We ran DD-PBE0 + transition-state theory with r2SCAN prefactors on hydrogen interstitial (H_i) in a-In-Sn-Zn-O with In:Sn:Zn = 3:1:2 (145-atom sample no. 3) (remark: a learned potential made the glass; the activation energy is too high, to judge by measurements on In-Ga-Zn oxides) and found that its log10 of the defect's diffusivity in cm²/s (charge +1, at 100 °C) is -16.5, its log10 of the defect's diffusivity in cm²/s (charge +1, at 200 °C) is -13.2, its log10 of the defect's diffusivity in cm²/s (charge +1, at 300 °C) is -11.2 and its log10 of the defect's diffusivity in cm²/s (charge +1, at 400 °C) is -9.7. We ran PBEsol on rescaled r2SCAN geometries on a freestanding (100) thin film (t = 0.74 nm) of orthorhombic Ni2Si (Pnma) (18 atomic layers, both faces Ni-terminated and cut 0.63 Å above the next Ni layer, 300 K, current along [001]) (remark: not checked against measurements) and found that its ballistic conductance per width is 5.29 G₀/nm, its ballistic conductance per cross-sectional area is 0.555 ×10¹⁵ S/m², its ratio to the bulk's ballistic conductance per area is 0.906 and its ratio to the bulk's conductivity (at the same constant relaxation time) is 0.599. When an O atom (of a hydroxyl; neighbours Zn at 1.91 Å (which has 3 O), Zn at 1.96 Å (4 O); H at 1.000 Å; 1.0 Å from the defect) at interstitial H (charge -1; as a hydroxyl; nearest metals Zn at 2.4 Å, Zn at 2.4 Å, Zn at 2.5 Å, In at 2.5 Å and In at 3.1 Å) in amorphous In-Zn mixed oxide with a molar In-to-Zn ratio of 5:1 is calculated with LAK on r2SCAN geometries (remark: such values missed their lab check; a learned potential made the glass; metals trap two of the electrons, and in HSE06 such forms are almost never as stable as charge +1; includes a lasting rearrangement of the glass), the quadrupole coupling C_Q of ¹⁷O is 5.02 MHz and the field-gradient asymmetry η is 0.84. We ran PBEsol on r2SCAN geometries on Li substituting for Ru in amorphous Ru70Ta30 (mean over sites) (remark: not checked against measurements; a learned potential made the glass) and found that its substitution energy (against bulk Li and bulk Ru) is 0.56 eV. We ran LAK on r2SCAN geometries on a Ga atom (bonded to 4 O; 3.24 Å from the defect) at an O vacancy (charge +2; the missing O was bonded to 1 In and 2 Ga; nearest metals Ga at 1.9 Å, Ga at 2.3 Å, In at 2.5 Å, In at 3.0 Å and Ga at 3.2 Å) in amorphous multicomponent oxide with In, Ga and Zn cations in a mole ratio of 2:3:1 (remark: such values missed their lab check; a learned potential made the glass) and found that its quadrupole coupling C_Q of ⁷¹Ga is 23.8 MHz. We ran PBEsol on r2SCAN geometries on Pd_C in cubic TiC (Fm-3m) (rich limits set by the pure elements or spontaneous vacancies, ignoring other compounds) (remark: not checked against measurements) and found that its solution energy (Ti-rich, Pd from bulk Pd) is 3.84 eV and its solution energy (C-rich, Pd from bulk Pd) is 4.51 eV. We ran r2SCAN+rVV10 on GaN in the flat-layer P6_3/mmc-type hexagonal structure (planarity imposed), with Ca on 25% and Sn on 25% of cation sites (stress-free, one quasi-random Ga24Ca12Sn12N48 cell) (remark: not checked against measurements) and found that its lattice constant a is 3.588 Å and its lattice constant c is 4.707 Å. We ran ωB97M-V//ωB97X-D3(BJ) on the prereaction complex for gas-phase formation of W(PH2)Br4 and HBr from WBr5 and PH3 by protonolysis (doublet) (remark: not checked against measurements; strong spin-orbit coupling is left out) and found that its enthalpy at 298 K relative to the separated reactants is -73.6 kJ/mol. When the reaction Hf* + 4 F* + 3 Sn(acac)2(g) → Hf vacancy + HfF(acac)3(g) + 3 SnF(acac)(g) at a top Hf atom (originally bonded to 6 F) on (-111)-oriented HfF4 surface (1.78 nm² cell) is calculated with HSE06-D3(BJ)//r2SCAN+rVV10 (remark: r2SCAN+rVV10 missed its lab check on which materials etch), the overall reaction energy per atom removed is 1.87 eV. When Ta_Hf-H_i in monoclinic HfO2 (P21/c) (charge -1, spin 1/2, about C1 symmetry, nucleus: Ta with 1 H at 1.79 Å and 7 O at 2.07 to 2.31 Å, part of the defect and with the most spin) is calculated with hybrid DFT (HSE06) (remark: transition-metal guests' couplings missed their lab check; the orbital term is left out, and may be large; the isotropic part lacks core polarization; in a test radical the isotropic part was over 25% off the all-electron value), the axial ¹⁸¹Ta hyperfine coupling b (A∥ = a + 2b) is -70.0 MHz. We ran DFT (r2SCAN) on polar orthorhombic (Pca21) Hf0.5Zr0.5O2 with Gd on 6.25% of the cation sites, Ge on 3.12% of the cation sites and compensating vacancies on 1.56% of the O sites (stress-free, one quasi-random Zr15Hf14Gd2GeO63 cell, single domain, axis 1 the long one and 3 along the polarization as counted from fluorite) (remark: not checked against measurements) and found that its piezoelectric constant d31 is -2.9 pm/V, its piezoelectric constant d32 is -2.4 pm/V, its piezoelectric constant d15 is 0.0 pm/V and its piezoelectric constant d24 is 11.6 pm/V. When V_N near the Si2N2O/Si(001) interface (1.4 Å into the amorphous Si2N2O from interface 1, at a site bonded to 3 Si) is calculated with hybrid DFT (HSE06) (remark: one site in one model; one charge is only metastable; includes a wider rearrangement of the stack; this method missed its lab check; includes rebonding), the mass-weighted displacement ΔQ between the charge states (+1/-1) is 18.6 amu^½ Å. We ran RPBE on a single Cu atom adsorbed on Ti(0001) (remark: the same calculation in r2SCAN+rVV10 missed its lab check on barriers) and found that its hopping diffusion barrier in the easiest direction is 0.028 eV. When V_O with added Se near the a-Al2O3/a-InGaZnO4 interface (0.2 Å into the amorphous InGaZnO4 from interface 1) is calculated with HISS (remark: one site in one model; a lower structure may be missing; the passivant doesn't stay bonded at the defect; includes a wider rearrangement of the stack; its depth differs with its charge; not checked against measurements), the passivation reaction energy (negative if exothermic) exchanging atoms with trigonal Se (Fermi level at mid-gap of amorphous InGaZnO4) is -1.12 eV and the passivation reaction energy (negative if exothermic) from H2Se, releasing H2 (Fermi level at mid-gap of amorphous InGaZnO4) is -1.09 eV. When aqueous Ge-Si scission with the HF/H3O⁺ pair as the etchant (GeH(SiH3)2-SiH3 cluster for SiGe) (3 further explicit waters, etchant at 1 mol/L, its parts already together, dissociative path) is calculated with ωB97M-V/SMD//B3LYP-D4 (remark: this method missed its lab check; ωB97M-V's barriers for Ge and SiGe are far above those from measured etch rates), the gas-phase electronic part of the Gibbs energy barrier at 25 °C is 86.0 kJ/mol, the continuum solvation part of the Gibbs energy barrier at 25 °C is 49.5 kJ/mol, the zero-point part of the Gibbs energy barrier at 25 °C is 0.1 kJ/mol, the thermal enthalpy part of the Gibbs energy barrier at 25 °C is 2.5 kJ/mol and the entropic (-TΔS) part of the Gibbs energy barrier at 25 °C is 49.9 kJ/mol. When SiH3SiH2SiH2 adsorbed at 1.3 iPr-amd nm⁻² precoverage on the Si-terminated CoSi2(111) surface (1.49 nm² cell, iPr-amd: N,N'-diisopropylacetamidinate) is calculated with rev-vdW-DF2, the shortest bond from adsorbate Si to surface Co is 2.32 Å, the shortest bond from adsorbate Si to surface Si is 2.82 Å, the longest Si-H bond length within the adsorbate is 1.52 Å and the longest Si-Si bond length within the adsorbate is 2.38 Å.